Q: What does r2SCAN give for HfMnCo$_2$B$_2$ (hafnium manganese cobalt boride) (P6/mmm)?
A: The largest atom-resolved magnetic moment is 1.89 μ_B, the μ_0M_s is 0.40 T, the absolute value of the spin polarization at E$_F$ is 8 % and the energetic preference for ferromagnetism over the lowest-lying alternative ordering is 23 meV per magnetic atom.

Q: What does r2SCAN give for the Fe-Cu compound Fe$_3$Cu$_5$ (I4/mmm)?
A: The mass per unit volume is 8.52 g/cm³, the E$_{compound}$ − E$_{competing}$ phases is 170 meV atom⁻¹, the atomisation energy per atom is 4.01 eV per atom and the DOS at E$_F$ is 0.52 per eV per atom.